## Sc3Ru2Fe (P4/mmm), at 12 GPa
PBEsol+DMFT results
computed band gap: 0.00 eV